Computed values

formula & space group & system & method & remark & result \\
\hline
Mn2LaSi2 & I4/mmm & (001) plane strained biaxially by +3%, remaining dimensions unchanged & PBEsol & doubtful & E_strain 25.08 meV atom⁻¹ \\
ZnMgSiO4 & Imma & under biaxial strain of +0.8% in the (001) plane & MACE-MPA-0 (machine-learned potential) & - & E_strain 0.760 meV atom⁻¹; avg. in-plane stress (+ = tension) 1.475 GPa \\
spinel ZnCr2S4 & Fd-3m & -1.6% biaxial strain in the (001) plane & CHGNet 0.3.0 (machine-learned potential) & - & E_strain 3.508 meV atom⁻¹; avg. in-plane stress (+ = tension) -1.839 GPa \\
kesterite ZnAg2SiSe4 & - & +2% strain along [100], no Poisson relaxation & PBE & - & E_strain 2.012 meV atom⁻¹; stress along the uniaxial loading direction (positive for tension) 1.349 GPa \\